{"formula": "Ca2MnGeO6", "sg": "P21/c", "case": "at 600 K", "xc": "r2SCAN+U", "frequency below which phonons contribute 50% of κL in 100 nm grains [cm⁻¹]": 99, "frequency below which phonons contribute 90% of κL in 100 nm grains [cm⁻¹]": 310}
{"formula": "AlVAsO6", "sg": "P42nm", "case": "at 600 K", "xc": "r2SCAN+U", "frequency below which phonons contribute 50% of κL in 100 nm grains [cm⁻¹]": 142, "frequency below which phonons contribute 90% of κL in 100 nm grains [cm⁻¹]": 376}
{"formula": "cubic cadmium peroxide", "sg": "No. 205", "case": "temperature: 300 K", "xc": "r2SCAN", "frequency below which phonons contribute 50% of κL in 100 nm grains [cm⁻¹]": 81, "frequency below which phonons contribute 90% of κL in 100 nm grains [cm⁻¹]": 169}
{"formula": "CaLaMgAl2Si3O12(OH)", "sg": "P21/m", "case": "at 300 K", "xc": "r2SCAN", "frequency below which phonons contribute 50% of κL in 100 nm grains [cm⁻¹]": 98, "frequency below which phonons contribute 90% of κL in 100 nm grains [cm⁻¹]": 429}
{"formula": "BaW2TeO9", "sg": "P21", "case": "at 600 K", "xc": "r2SCAN", "frequency below which phonons contribute 50% of κL in 100 nm grains [cm⁻¹]": 42, "frequency below which phonons contribute 90% of κL in 100 nm grains [cm⁻¹]": 392}
{"formula": "Gd₂NBr₃", "sg": "No. 2", "case": "temperature: 600 K", "xc": "r2SCAN+rVV10", "frequency below which phonons contribute 50% of κL in 100 nm grains [cm⁻¹]": 31, "frequency below which phonons contribute 90% of κL in 100 nm grains [cm⁻¹]": 484}
{"formula": "ordered Ba₀.₂₅Sr₀.₇₅Te", "sg": "No. 221", "case": "temperature: 600 K", "xc": "r2SCAN+rVV10", "frequency below which phonons contribute 50% of κL in 100 nm grains [cm⁻¹]": 56, "frequency below which phonons contribute 90% of κL in 100 nm grains [cm⁻¹]": 85}
{"formula": "K₂PdP₂", "sg": "No. 63", "case": "temperature: 300 K", "xc": "r2SCAN+rVV10", "frequency below which phonons contribute 50% of κL in 100 nm grains [cm⁻¹]": 46, "frequency below which phonons contribute 90% of κL in 100 nm grains [cm⁻¹]": 134}
{"formula": "SrMg2P2", "sg": "P-3m1", "case": "at 600 K", "xc": "r2SCAN", "frequency below which phonons contribute 50% of κL in 100 nm grains [cm⁻¹]": 88, "frequency below which phonons contribute 90% of κL in 100 nm grains [cm⁻¹]": 207}
{"formula": "K2B2S7", "sg": "C2/c", "case": "at 600 K", "xc": "r2SCAN", "frequency below which phonons contribute 50% of κL in 100 nm grains [cm⁻¹]": 38, "frequency below which phonons contribute 90% of κL in 100 nm grains [cm⁻¹]": 180}
{"formula": "Cd₅OS₄", "sg": "No. 119", "case": "temperature: 300 K", "xc": "r2SCAN", "frequency below which phonons contribute 50% of κL in 100 nm grains [cm⁻¹]": 49, "frequency below which phonons contribute 90% of κL in 100 nm grains [cm⁻¹]": 118}
{"formula": "Ba₄PdO₆", "sg": "No. 167", "case": "temperature: 600 K", "xc": "r2SCAN", "frequency below which phonons contribute 50% of κL in 100 nm grains [cm⁻¹]": 59, "frequency below which phonons contribute 90% of κL in 100 nm grains [cm⁻¹]": 209}
{"formula": "Mg3Nb2O8", "sg": "Cmce", "case": "at 300 K", "xc": "r2SCAN", "frequency below which phonons contribute 50% of κL in 100 nm grains [cm⁻¹]": 93, "frequency below which phonons contribute 90% of κL in 100 nm grains [cm⁻¹]": 243}
{"formula": "CaSnWO₆", "sg": "No. 163", "case": "temperature: 600 K", "xc": "r2SCAN", "frequency below which phonons contribute 50% of κL in 100 nm grains [cm⁻¹]": 61, "frequency below which phonons contribute 90% of κL in 100 nm grains [cm⁻¹]": 225}
{"formula": "Ca₂CuZn₂As₃", "sg": "No. 194", "case": "temperature: 300 K", "xc": "r2SCAN", "frequency below which phonons contribute 50% of κL in 100 nm grains [cm⁻¹]": 69, "frequency below which phonons contribute 90% of κL in 100 nm grains [cm⁻¹]": 137}
{"formula": "Bi₂Te₂S", "sg": "No. 11", "case": "temperature: 300 K", "xc": "r2SCAN+rVV10", "frequency below which phonons contribute 50% of κL in 100 nm grains [cm⁻¹]": 39, "frequency below which phonons contribute 90% of κL in 100 nm grains [cm⁻¹]": 101}
{"formula": "Y₂SeS₂", "sg": "No. 71", "case": "temperature: 300 K", "xc": "r2SCAN+rVV10", "frequency below which phonons contribute 50% of κL in 100 nm grains [cm⁻¹]": 88, "frequency below which phonons contribute 90% of κL in 100 nm grains [cm⁻¹]": 185}
{"formula": "Y₄N₂SeS₂", "sg": "No. 12", "case": "temperature: 300 K", "xc": "r2SCAN", "frequency below which phonons contribute 50% of κL in 100 nm grains [cm⁻¹]": 85, "frequency below which phonons contribute 90% of κL in 100 nm grains [cm⁻¹]": 200}
{"formula": "Sr₂CuCrO₃S", "sg": "No. 129", "case": "temperature: 300 K", "xc": "r2SCAN", "frequency below which phonons contribute 50% of κL in 100 nm grains [cm⁻¹]": 111, "frequency below which phonons contribute 90% of κL in 100 nm grains [cm⁻¹]": 380}
{"formula": "Li2MnSnS4", "sg": "Pna21", "case": "at 300 K", "xc": "r2SCAN", "frequency below which phonons contribute 50% of κL in 100 nm grains [cm⁻¹]": 49, "frequency below which phonons contribute 90% of κL in 100 nm grains [cm⁻¹]": 113}
{"formula": "cubic spinel zinc germanate", "case": "temperature: 300 K", "xc": "r2SCAN", "frequency below which phonons contribute 50% of κL in 100 nm grains [cm⁻¹]": 95, "frequency below which phonons contribute 90% of κL in 100 nm grains [cm⁻¹]": 216}
{"formula": "Ag2CdSiTe2Se2", "sg": "Fmm2", "case": "at 300 K", "xc": "r2SCAN+rVV10", "frequency below which phonons contribute 50% of κL in 100 nm grains [cm⁻¹]": 31, "frequency below which phonons contribute 90% of κL in 100 nm grains [cm⁻¹]": 90}
{"formula": "nickel metasilicate (NiSiO₃)", "sg": "No. 15", "case": "temperature: 600 K", "xc": "r2SCAN+U", "frequency below which phonons contribute 50% of κL in 100 nm grains [cm⁻¹]": 111, "frequency below which phonons contribute 90% of κL in 100 nm grains [cm⁻¹]": 497}
{"formula": "gadolinium niobate (GdNbO₄)", "sg": "No. 13", "case": "temperature: 600 K", "xc": "r2SCAN", "frequency below which phonons contribute 50% of κL in 100 nm grains [cm⁻¹]": 85, "frequency below which phonons contribute 90% of κL in 100 nm grains [cm⁻¹]": 435}
{"formula": "samarium phosphate (SmPO₄)", "sg": "No. 181", "case": "temperature: 300 K", "xc": "r2SCAN", "frequency below which phonons contribute 50% of κL in 100 nm grains [cm⁻¹]": 64, "frequency below which phonons contribute 90% of κL in 100 nm grains [cm⁻¹]": 242}
{"formula": "AgFe₂GaTe₄", "sg": "No. 121", "case": "temperature: 300 K", "xc": "r2SCAN+rVV10", "frequency below which phonons contribute 50% of κL in 100 nm grains [cm⁻¹]": 38, "frequency below which phonons contribute 90% of κL in 100 nm grains [cm⁻¹]": 98}
{"formula": "Ba2Ca2BiPO", "sg": "I4mm", "case": "at 300 K", "xc": "r2SCAN+rVV10", "frequency below which phonons contribute 50% of κL in 100 nm grains [cm⁻¹]": 58, "frequency below which phonons contribute 90% of κL in 100 nm grains [cm⁻¹]": 220}
{"formula": "strontium hafnate (SrHfO₃)", "sg": "No. 148", "case": "temperature: 600 K", "xc": "r2SCAN", "frequency below which phonons contribute 50% of κL in 100 nm grains [cm⁻¹]": 62, "frequency below which phonons contribute 90% of κL in 100 nm grains [cm⁻¹]": 162}
{"formula": "magnesium fluoride (MgF₂)", "sg": "No. 205", "case": "temperature: 300 K", "xc": "r2SCAN", "frequency below which phonons contribute 50% of κL in 100 nm grains [cm⁻¹]": 156, "frequency below which phonons contribute 90% of κL in 100 nm grains [cm⁻¹]": 367}
{"formula": "K4Hf5O12", "sg": "P-3m1", "case": "at 600 K", "xc": "r2SCAN", "frequency below which phonons contribute 50% of κL in 100 nm grains [cm⁻¹]": 64, "frequency below which phonons contribute 90% of κL in 100 nm grains [cm⁻¹]": 272}
{"formula": "Hf₂ZrPd₄Sb₄", "sg": "No. 121", "case": "temperature: 300 K", "xc": "r2SCAN", "frequency below which phonons contribute 50% of κL in 100 nm grains [cm⁻¹]": 54, "frequency below which phonons contribute 90% of κL in 100 nm grains [cm⁻¹]": 122}
{"formula": "otavite (cadmium carbonate)", "case": "temperature: 300 K", "xc": "r2SCAN", "frequency below which phonons contribute 50% of κL in 100 nm grains [cm⁻¹]": 73, "frequency below which phonons contribute 90% of κL in 100 nm grains [cm⁻¹]": 174}